First-principles data

We ran DFT-LDA on Sn2ZrS3Te3 (space group P3m1) and found that its DOS within ~0.2 eV of EF is 0.281 states/eV per atom.

We ran r2SCAN meta-GGA on Zr2B3 (space group Cmcm) (+2% uniaxial strain along [001]) and found that its DOS within ~0.2 eV of EF is 0.355 states/eV per atom, its elastic strain energy is 6.643 meV/atom and its uniaxial tensile stress (negative in compression) is 8.996 GPa.

We ran LAK on WMoGeSi3 (space group P4mm) (+1.5% biaxial strain in the (001) plane) and found that its DOS within ~0.2 eV of EF is 0.071 states/eV per atom.

We ran r2SCAN meta-GGA on NbV4Rh5 (space group P4/mmm) (+2.4% uniaxial strain along [100], other dimensions held) and found that its DOS within ~0.2 eV of EF is 1.081 states/eV per atom, its elastic strain energy is 9.630 meV/atom and its uniaxial tensile stress (negative in compression) is 8.881 GPa.

When zinc selenide (ZnSe) (space group Fm-3m) is calculated with HSE06 hybrid DFT, the DOS within ~0.2 eV of EF is 0.137 states/eV per atom.

We ran r2SCAN meta-GGA on Rh3Zn (space group Imm2) (+0.75% biaxial strain in the (100) plane) and found that its DOS within ~0.2 eV of EF is 0.694 states/eV per atom, its mean Fermi velocity ⟨vF⟩ is 4.251 10⁵ m/s, its elastic strain energy is 2.014 meV/atom and its average of the two in-plane principal stresses (tension taken as positive) is 3.274 GPa.

We ran DFT-LDA on TiSnPtSe6 (space group P3m1) and found that its DOS within ~0.2 eV of EF is 0.222 states/eV per atom.

When In2CO (space group R-3m) (+1.6% biaxial strain in the (0001) plane) is calculated with vdW-DF2, the DOS within ~0.2 eV of EF is 0.145 states/eV per atom.

When TiTa5Ge3 (space group R3) (+0.8% biaxial strain in the (0001) plane) is calculated with DFT-LDA, the DOS within ~0.2 eV of EF is 0.469 states/eV per atom.

When high-temperature cubic Ni3Sn is calculated with DFT (PBEsol), the DOS within ~0.2 eV of EF is 0.690 states/eV per atom and the mean Fermi velocity ⟨vF⟩ is 4.708 10⁵ m/s.

We ran HSE06 hybrid DFT on SrAu2P2 (space group I4/mmm) (on the lattice of SrNi2P2) and found that its DOS within ~0.2 eV of EF is 0.317 states/eV per atom.

When MnPt2Co3 (space group C2/m) is calculated with r2SCAN meta-GGA, the DOS within ~0.2 eV of EF is 0.695 states/eV per atom, the degree of spin polarisation around EF is -54.50 % and the maximum local spin moment is 3.807 Bohr magnetons.